Computed values

At the HSE06 level, the (001) surface of NiV2O6 [C2/c] (8.0 Å film) shows an electron affinity of 5.23 eV.